Simulation summary

Crystal & Space group & Case & Theory & Remark & Result \\
\hline
one additional F atom incorporated in an amorphous Ti42Si8N50 matrix & - & ensemble average over cells, tunneling effects ignored & PBEsol + harmonic transition-state theory on rescaled r²SCAN geometries and vibrations & not checked against measurements; a most stable site has a host atom moved to another place, and a lower one may have been missed; mostly host atoms move at a saddle, so the prefactor is poor; for H in metallic glasses such barriers are mostly above the measured ones; a learned potential made the glass; may be off by several orders of magnitude & decimal logarithm of diffusivity D in m²·s⁻¹ at T = 25 °C -51.8; decimal logarithm of diffusivity D in m²·s⁻¹ at T = 100 °C -42.8; decimal logarithm of diffusivity D in m²·s⁻¹ at T = 400 °C -26.8 \\
elemental ruthenium & P6_3/mmc & Ar_i migration, along [001], the slowest diffusion direction & RPBE + harmonic transition-state theory on rescaled r²SCAN geometries and vibrations & not checked against measurements; the small cell strains the interstitial, raising its energy; the small cell strains the saddle, raising its energy; most of the impurity would be trapped at vacancies, so a measured diffusivity would be lower & base-10 logarithm of the diffusivity D (m²/s) at 100 °C -18.8; base-10 logarithm of the diffusivity D (m²/s) at 400 °C -13.2; base-10 logarithm of the diffusivity D (m²/s) at 800 °C -10.7; activation energy for diffusion from the Arrhenius slope at 400 °C 0.92 eV; base-10 logarithm of the Arrhenius prefactor for diffusion in m²/s at 400 °C -6.3 \\
pentatitanium trisilicide & P6_3/mcm & F_i migration, slowest diffusion direction, parallel to the (001) plane & RPBE + harmonic transition-state theory on rescaled r²SCAN geometries and vibrations & not checked against measurements & base-10 logarithm of the diffusivity D (m²/s) at 100 °C -60.3; base-10 logarithm of the diffusivity D (m²/s) at 400 °C -35.9; base-10 logarithm of the diffusivity D (m²/s) at 800 °C -24.6; activation energy for diffusion from the Arrhenius slope at 400 °C 4.05 eV; base-10 logarithm of the Arrhenius prefactor for diffusion in m²/s at 400 °C -5.6 \\
dinickel silicide & Pnma & Br_i migration, stable site: Br in place of Si, Si pushed out, slowest path, the [010] direction & r²SCAN + harmonic transition-state theory & not checked against measurements; the whole cell distorts with the interstitial, so it may depend much on the cell's size; the small cell strains the interstitial, raising its energy; the small cell strains the saddle, raising its energy; the whole cell distorts at a saddle, so it may depend much on the cell's size; one saddle of the network is mostly a move of host atoms, with an assumed prefactor; an unconverged hop may be higher; a lower path may have been missed; most of the impurity would be trapped at vacancies, so a measured diffusivity would be lower & base-10 logarithm of the diffusivity D (m²/s) at 100 °C -19.7; base-10 logarithm of the diffusivity D (m²/s) at 400 °C -14.2; base-10 logarithm of the diffusivity D (m²/s) at 800 °C -11.7; activation energy for diffusion from the Arrhenius slope at 400 °C 0.88 eV; base-10 logarithm of the Arrhenius prefactor for diffusion in m²/s at 400 °C -7.6 \\
nickel monosilicide & Pnma & C_i migration, fastest direction: [100] & RPBE + harmonic transition-state theory on rescaled r²SCAN geometries and vibrations & not checked against measurements; one hop wasn't confirmed by a DFT saddle, so a barrier may be higher; reaching this path from the most stable site may cost more & base-10 logarithm of the diffusivity D (m²/s) at 100 °C -17.7; base-10 logarithm of the diffusivity D (m²/s) at 400 °C -12.6; base-10 logarithm of the diffusivity D (m²/s) at 800 °C -10.3; activation energy for diffusion from the Arrhenius slope at 400 °C 0.83 eV; base-10 logarithm of the Arrhenius prefactor for diffusion in m²/s at 400 °C -6.4 \\
Al3Ni2 & P-3m1 & S_i migration, kick-out configuration with S in place of Ni at the energy minimum, transport in the fastest direction, lying within the (001) plane & r²SCAN + harmonic transition-state theory & not checked against measurements; the lowest interstitial has a host atom off its site, which may take a high barrier to reach; in the undisturbed crystal it would dissolve less, bind to vacancies more strongly and perhaps move faster; one saddle of the network is mostly a move of host atoms, with an assumed prefactor; reaching this path from the most stable site may cost more & base-10 logarithm of the diffusivity D (m²/s) at 100 °C -17.3; base-10 logarithm of the diffusivity D (m²/s) at 400 °C -12.6; base-10 logarithm of the diffusivity D (m²/s) at 800 °C -10.5; activation energy for diffusion from the Arrhenius slope at 400 °C 0.77 eV; base-10 logarithm of the Arrhenius prefactor for diffusion in m²/s at 400 °C -6.8 \\
titanium & P6_3/mmc & He_i migration, fastest direction: [001] & RPBE + harmonic transition-state theory on rescaled r²SCAN geometries and vibrations & not checked against measurements & base-10 logarithm of the diffusivity D (m²/s) at 100 °C -9.1; base-10 logarithm of the diffusivity D (m²/s) at 400 °C -7.4; base-10 logarithm of the diffusivity D (m²/s) at 800 °C -6.6; activation energy for diffusion from the Arrhenius slope at 400 °C 0.28 eV; base-10 logarithm of the Arrhenius prefactor for diffusion in m²/s at 400 °C -5.3 \\
hafnium metal & P6_3/mmc & Cl_i migration, fast-diffusion direction, parallel to the (001) plane & RPBE + harmonic transition-state theory on rescaled r²SCAN geometries and vibrations & not checked against measurements & base-10 logarithm of the diffusivity D (m²/s) at 100 °C -31.4; base-10 logarithm of the diffusivity D (m²/s) at 400 °C -20.0; base-10 logarithm of the diffusivity D (m²/s) at 800 °C -14.7; activation energy for diffusion from the Arrhenius slope at 400 °C 1.90 eV; base-10 logarithm of the Arrhenius prefactor for diffusion in m²/s at 400 °C -5.8 \\
Mo2C & Pbcn & N migration by the interstitial mechanism, at rest N takes a site of C and pushes that atom out, in the slowest direction, along [100] & RPBE + harmonic transition-state theory on rescaled r²SCAN geometries and vibrations & not checked against measurements; the lowest interstitial has a host atom off its site, which may take a high barrier to reach; in the undisturbed crystal it would dissolve less, bind to vacancies more strongly and perhaps move faster; one saddle of the network is mostly a move of host atoms, with an assumed prefactor; most of the impurity would be trapped at vacancies, so a measured diffusivity would be lower; reaching this path from the most stable site may cost more & base-10 logarithm of the diffusivity D (m²/s) at 100 °C -38.9; base-10 logarithm of the diffusivity D (m²/s) at 400 °C -24.7; base-10 logarithm of the diffusivity D (m²/s) at 800 °C -18.1; activation energy for diffusion from the Arrhenius slope at 400 °C 2.36 eV; base-10 logarithm of the Arrhenius prefactor for diffusion in m²/s at 400 °C -7.0 \\
ditantalum carbide & P-3m1 & O_i migration, fast-diffusion direction, parallel to the (001) plane & PBEsol + harmonic transition-state theory on rescaled r²SCAN geometries and vibrations & not checked against measurements; one saddle of the network is mostly a move of host atoms, with an assumed prefactor & base-10 logarithm of the diffusivity D (m²/s) at 100 °C -29.8; base-10 logarithm of the diffusivity D (m²/s) at 400 °C -19.3; base-10 logarithm of the diffusivity D (m²/s) at 800 °C -14.4; activation energy for diffusion from the Arrhenius slope at 400 °C 1.74 eV; base-10 logarithm of the Arrhenius prefactor for diffusion in m²/s at 400 °C -6.3 \\
niobium trialuminide & I4/mmm & N_i migration, fast-diffusion direction, parallel to the (001) plane & RPBE + harmonic transition-state theory on rescaled r²SCAN geometries and vibrations & not checked against measurements & base-10 logarithm of the diffusivity D (m²/s) at 100 °C -21.8; base-10 logarithm of the diffusivity D (m²/s) at 400 °C -14.6; base-10 logarithm of the diffusivity D (m²/s) at 800 °C -11.3; activation energy for diffusion from the Arrhenius slope at 400 °C 1.19 eV; base-10 logarithm of the Arrhenius prefactor for diffusion in m²/s at 400 °C -5.6 \\
ZrN & Fm-3m & Ar migration by the interstitial mechanism, at rest Ar takes a site of N and pushes that atom out & r²SCAN+rVV10 + harmonic transition-state theory on rescaled r²SCAN geometries and vibrations & not checked against measurements; the small cell strains the interstitial, raising its energy; the small cell strains the saddle, raising its energy; one saddle of the network is mostly a move of host atoms, with an assumed prefactor; most of the impurity would be trapped at vacancies, so a measured diffusivity would be lower & base-10 logarithm of the diffusivity D (m²/s) at 100 °C -30.2; base-10 logarithm of the diffusivity D (m²/s) at 400 °C -19.9; base-10 logarithm of the diffusivity D (m²/s) at 800 °C -15.1; activation energy for diffusion from the Arrhenius slope at 400 °C 1.71 eV; base-10 logarithm of the Arrhenius prefactor for diffusion in m²/s at 400 °C -7.1 \\
tungsten monocarbide & P-6m2 & F_i migration, migration through the C site with F kicking out its occupant, direction of minimum diffusivity, (001) in-plane & r²SCAN + harmonic transition-state theory & not checked against measurements; a lower path may have been missed; most of the impurity would be trapped at vacancies, so a measured diffusivity would be lower & base-10 logarithm of the diffusivity D (m²/s) at 100 °C -54.7; base-10 logarithm of the diffusivity D (m²/s) at 400 °C -32.9; base-10 logarithm of the diffusivity D (m²/s) at 800 °C -22.7; activation energy for diffusion from the Arrhenius slope at 400 °C 3.63 eV; base-10 logarithm of the Arrhenius prefactor for diffusion in m²/s at 400 °C -5.7 \\
Ti2AlC & P63/mmc & He migration by the interstitial mechanism, in the slowest direction, along [001] & r²SCAN+rVV10 + harmonic transition-state theory on rescaled r²SCAN geometries and vibrations & not checked against measurements & base-10 logarithm of the diffusivity D (m²/s) at 100 °C -60.1; base-10 logarithm of the diffusivity D (m²/s) at 400 °C -35.9; base-10 logarithm of the diffusivity D (m²/s) at 800 °C -24.7; activation energy for diffusion from the Arrhenius slope at 400 °C 4.01 eV; base-10 logarithm of the Arrhenius prefactor for diffusion in m²/s at 400 °C -5.9 \\
TiRu & Pm-3m & O_i migration & r²SCAN+rVV10 + harmonic transition-state theory on rescaled r²SCAN geometries and vibrations & not checked against measurements & base-10 logarithm of the diffusivity D (m²/s) at 100 °C -31.9; base-10 logarithm of the diffusivity D (m²/s) at 400 °C -20.5; base-10 logarithm of the diffusivity D (m²/s) at 800 °C -15.2; activation energy for diffusion from the Arrhenius slope at 400 °C 1.90 eV; base-10 logarithm of the Arrhenius prefactor for diffusion in m²/s at 400 °C -6.3 \\
vanadium aluminium carbide & P6_3/mmc & B_i migration, fast-diffusion direction, parallel to the (001) plane & r²SCAN+rVV10 + harmonic transition-state theory on rescaled r²SCAN geometries and vibrations & not checked against measurements; most of the impurity would be trapped at vacancies, so a measured diffusivity would be lower & base-10 logarithm of the diffusivity D (m²/s) at 100 °C -17.8; base-10 logarithm of the diffusivity D (m²/s) at 400 °C -12.9; base-10 logarithm of the diffusivity D (m²/s) at 800 °C -10.6; activation energy for diffusion from the Arrhenius slope at 400 °C 0.81 eV; base-10 logarithm of the Arrhenius prefactor for diffusion in m²/s at 400 °C -6.8 \\